Calculated properties

[r2SCAN+rVV10] uncovered amorphous Al2O3 surface, reaction Al* + 3 HCl(g) + 2 CO(g) → Al vacancy holding 3 H + AlCl3(CO)2(g) at a top Al atom (originally bonded to 3 O), 1.11 nm² surface cell (remark: not checked against measurements; one patch of a glass that a learned potential made): overall reaction energy, normalized per atom removed = -3.08 eV
[ωB97M-V//r2SCAN+rVV10] SnF4(001), reaction Sn* + 4 F* + TMEDA(g) → Sn vacancy + SnF4(TMEDA)(g) (TMEDA = tetramethylethylenediamine) at a top Sn atom (originally bonded to 6 F), 1.65 nm² cell (remark: not checked against measurements): overall reaction energy, normalized per atom removed = 1.69 eV
[HSE06-D3(BJ)//r2SCAN+rVV10] fluorinated m-ZrO2(-111), F areal density 18.0 × 10¹⁴ cm⁻², reaction Zr* + 4 F* + 3 Zn(C2H5)2(g) → Zr vacancy + ZrF(C2H5)3(g) + 3 ZnF(C2H5)(g) at a top Zr atom (originally bonded to already come out onto the surface, 6.4 Å from its site, and has 6 F), 1.33 nm² supercell with the surface rebuilt (remark: r2SCAN+rVV10 missed its lab check on which materials etch; the surface has many rebuilt forms, and lower ones may exist; the surface is metastable, as it has a lower form): overall reaction energy, normalized per atom removed = 6.09 eV
[RPBE//r2SCAN+rVV10] surface-fluorinated bixbyite In2O3(111) (F coverage: 3.4 atoms/nm²), reaction In* + 3 F* + 3 Hacac(g) → In vacancy + In(acac)3(g) + 3 HF(g) at a top In atom (originally bonded to 3 O and 3 F), 1.78 nm² surface cell (remark: r2SCAN+rVV10 missed its lab check on which materials etch): overall reaction energy, normalized per atom removed = 3.23 eV
[RPBE//r2SCAN+rVV10] amorphous HfO2 with 6.7 F per nm², reaction Hf* + 4 F* + HBr(g) → Hf vacancy + HfF3Br(g) + HF(g) at a top Hf atom (originally bonded to 5 F and 1 O), 1.19 nm² cell (remark: r2SCAN+rVV10 missed its lab check on which materials etch; one patch of a glass that a learned potential made; the surface is metastable, as it has a lower form): overall reaction energy, normalized per atom removed = 1.73 eV
[RPBE//r2SCAN+rVV10] ZnF2 bulk in P42/mnm, etch reaction ZnF2(s) + 2 CH3OH(g) → Zn(OCH3)2(g) + 2 HF(g) (remark: only r2SCAN+rVV10 has a lab check's verdict): overall reaction energy, normalized per atom removed = 2.10 eV
[RPBE//r2SCAN+rVV10] LaF3(0001), reaction La* + 3 F* + SiI4(g) → La vacancy + LaF2I(g) + SiFI3(g) at a top La atom (originally bonded to 9 F), 1.33 nm² cell (remark: r2SCAN+rVV10 missed its lab check on which materials etch): overall reaction energy, normalized per atom removed = 2.62 eV
[HSE06-D3(BJ)//r2SCAN+rVV10] (100) HfF4, reaction Hf* + 4 F* + 3 HCl(g) → Hf vacancy + HfFCl3(g) + 3 HF(g) at a top Hf atom (originally bonded to 6 F), 1.52 nm² surface cell (remark: r2SCAN+rVV10 missed its lab check on which materials etch): overall reaction energy, normalized per atom removed = 3.60 eV
[ωB97M-V//r2SCAN+rVV10] NiCl2 bulk in R-3m, etch reaction NiCl2(s) + 2 Hdmae(g) → Ni(dmae)2(g) + 2 HCl(g) (dmae = 2-dimethylaminoethoxide) (remark: only r2SCAN+rVV10 has a lab check's verdict; another spin state is close in energy): overall reaction energy, normalized per atom removed = 2.44 eV
[rev-vdW-DF2//r2SCAN+rVV10] clean (10-10) facet of wurtzite-structure ZnO, reaction Zn* + 2 HCl(g) + 2 CO(g) → Zn vacancy holding 2 H + ZnCl2(CO)2(g) at a top Zn atom (originally bonded to 3 O), 1.34 nm² surface cell (remark: not checked against measurements): overall reaction energy, normalized per atom removed = -1.56 eV
[RPBE//r2SCAN+rVV10] F-terminated β-Ga2O3(010) (11.6 F/nm²), reaction Ga* + 3 F* + Hacac(g) → Ga vacancy + GaF2(acac)(g) + HF(g) at a top Ga atom (originally bonded to 3 F and 2 O), 1.37 nm² surface cell (remark: r2SCAN+rVV10 missed its lab check on which materials etch; the surface is metastable, as it has a lower form): overall reaction energy, normalized per atom removed = 1.48 eV
[rev-vdW-DF2//r2SCAN+rVV10] β-phase ZrF4(-111), reaction Zr* + 4 F* + Sn(acac)2(g) → Zr vacancy + ZrF3(acac)(g) + SnF(acac)(g) at a top Zr atom (originally bonded to 6 F), 1.80 nm² surface cell (remark: r2SCAN+rVV10 missed its lab check on which materials etch): overall reaction energy, normalized per atom removed = 1.64 eV